Computed values

Within PBEsol, hcp hafnium is found to have a bulk modulus of 115 GPa. As measured, Hf (P63/mmc) has a bulk modulus of 108.9 GPa (298 K).
yttrium phosphate (#141) (on the lattice of YVO4) was studied in PBEsol, where its average nearest-neighbor distance equals 1.710 angstrom and its ⟨d⟩ from the P site to its 4 NNs equals 1.570 angstrom.
YScInN3 (#107) was studied in LDA (VWN), where its electron effective mass equals 0.27 m_e.
Within PBEsol, AgRh (#123) is found to have a calculated density of 11.59 g/cm^3, an average nearest-neighbor distance of 2.690 angstrom, an average distance from Rh to its 12 nearest neighbors of 2.779 angstrom and an average distance from Ag to its 12 nearest neighbors of 2.779 angstrom.
Within GLLB-SC, defect chalcopyrite CdGa2S4 (I-4) is found to have a calculated lowest direct bandgap of 3.853 eV. In experiments on it, the smallest direct gap is 3.25 eV (thiogallate, 300 K, forbidden transition, optical).
Within LDA+SOC, TiWCuAl (#216) is found to have a mean density of states in a window of roughly ±0.2 eV centred on EF of 0.834 states/eV per atom and an average vF of 1.997 10⁵ m/s.
Within PET-OMAD-S (machine-learned potential), L12 TaIr3 (Pm-3m) (remark: without LO-TO splitting) is found to have an ω_max(Γ) of 171 cm-1.
CaNiCl3 (#221) was studied in MACE-MPA-0 (machine-learned potential), where its lowest zone-center optical phonon frequency (negative if imaginary) equals -157.5 cm-1.